Computed values

According to HSE06 on r2SCAN+rVV10 geometries, an antiparallel bilayer of HfS2 on ZrS2 in AbC BaC stacking (sites lettered from the bottom, anions in capitals, strained to a common lattice) (remark: not checked against measurements) has a calculated band gap of 1.90 eV.
According to r2SCAN+rVV10, tetragonal P42/nmc HfO2 with Si substituting 9.38% of the cations (cell and ions relaxed to zero stress, single Hf29Si3O64 SQS cell) (remark: not checked against measurements; the tetragonal cell is distorted, and is tetragonal only on average) has a calculated band gap (counting any defect levels) of 4.99 eV.
At the DD-PBE0 on r2SCAN+rVV10 geometries level, Al-doped rutile TiO2 with 1 Al replacing Ti and 1 interstitial H per 8 formula units (most energetically favorable configuration examined, (101) film epitaxially constrained to the MoO2 lattice, symmetry P1) (remark: not checked against measurements; for one orientation of the dopants) shows a calculated band gap of 3.75 eV.
According to HSE06 on r2SCAN+rVV10 geometries, HfO2:Ba (Pca2₁, 3.12% cation-site substitution, 1.56% of O sites vacant for charge balance) (uniform switching through the tetragonal structure, (001) film, ε_biax = -1%, one quasirandom Hf31BaO63 cell) has a calculated band gap (at the transition state) of 5.64 eV.
According to HSE06 on r2SCAN+rVV10 geometries, (In, Nb):ZrO2, antipolar orthorhombic Pbca, In/(all cations) = 6.25%, Nb/(all cations) = 6.25% (cell and ions relaxed to zero stress, single Zr28In2Nb2O64 SQS cell) (remark: not checked against measurements) has a calculated band gap (counting any defect levels) of 4.74 eV.
At the DFT-HSE06 level, tetragonal (P42/nmc) ZrO2 with Te on 6.25% of the cation sites (stress-free, one quasi-random Zr30Te2O64 cell) (remark: not checked against measurements; the tetragonal cell is distorted, and is tetragonal only on average) shows a calculated band gap (counting any defect levels) of 4.67 eV.
At the HSE06 on r2SCAN+rVV10 geometries level, gadolinium and niobium co-doped HfO2, monoclinic P21/c polymorph, 3.12% and 3.12% of cation sites respectively (cell and ions relaxed to zero stress, single Hf30GdNbO64 SQS cell) (remark: not checked against measurements; 4f levels left out) shows a calculated band gap (counting any defect levels) of 4.54 eV.
At the HSE06 on r2SCAN+rVV10 geometries level, lanthanum and scandium co-doped monoclinic Hf0.5Zr0.5O2 (P21/c) on 3.12% and 3.12% of cation sites respectively, with 1.56% of O sites vacant for charge compensation (cell and ions relaxed to zero stress, single Hf15Zr15LaScO63 SQS cell) (remark: not checked against measurements) shows a calculated band gap (counting any defect levels) of 5.03 eV.
At the DFT-PBEsol level, wurtzite ZnO with Be on 8.33% of the cation sites ((0001) film at -1% biaxial strain, one quasi-random Zn44Be4O48 cell) (remark: the same calculation in HSE06 missed its lab check) shows a calculated band gap (counting any defect levels) of 0.96 eV.
At the HSE06 on r2SCAN+rVV10 geometries level, Pca2_1 Hf0.5Zr0.5O2:(Al,Sc) with 6.25% Al and 6.25% Sc on the cation sublattice and 3.12% charge-compensating V_O on the O sublattice (zero stress, single Hf14Zr14Al2Sc2O62 SQS, homogeneous polarization switching via Pbcm, O ions crossing the cation planes) (remark: a more distorted form of the stress-free polar phase is lower) shows a calculated band gap (at the transition state) of 4.71 eV.
At the HSE06 on r2SCAN+rVV10 geometries level, a rutile-type TiO2–ZrO2 superlattice with (100) interfaces (m = 3 and n = 3 cation layers, stress σ = 0, P2) (remark: not checked against measurements) shows a calculated band gap of 3.84 eV.
According to DFT (LDA), (Y, Nb):HfO2, antipolar orthorhombic Pbca, Y/(all cations) = 3.12%, Nb/(all cations) = 3.12% (cell and ions relaxed to zero stress, single Hf30YNbO64 SQS cell) (remark: not checked against measurements) has a calculated band gap (counting any defect levels) of 3.25 eV.